Calculated properties

Calculations on tetragonal TiO2 (I4/m) with r2SCAN (remark: doubtful: it includes the strain energy of another functional's geometry) yield an E_form of -3.3 eV atom⁻¹. As measured, TiO2 (rutile, P42/mnm) has a formation enthalpy of -218 kcal/mol (298 K).
With PBEsol, we obtain for tetragonal NbTi2MoN4 (P4/mmm) an E_form of -1.4 eV atom⁻¹.
With optB88-vdW, we obtain for monoclinic CoPd2NiGe4 (Pm) (remark: doubtful: it includes the strain energy of another functional's geometry) an E_form of -0.2 eV atom⁻¹.
Calculations on HoFe2Al9 (P6/mmm) with PBE yield an E_form of -0.3 eV atom⁻¹.
With PBE, we obtain for trigonal CoZr3Ni2Si3 (P3m1) an E_form of -0.5 eV atom⁻¹.
Calculations on trigonal PbSi5Ge6 (P3m1) with PET-MAD-S 1.6 (machine-learned potential) yield an E_form of 0.1 eV atom⁻¹.
With LAK, we obtain for monoclinic Ga6P4SbAs (Pm) (remark: doubtful: it includes the strain energy of another functional's geometry) an E_form of -0.5 eV atom⁻¹.
Calculations on trigonal SnZr2Te6 (P-3m1) with rev-vdW-DF2 yield an E_form of -0.6 eV atom⁻¹.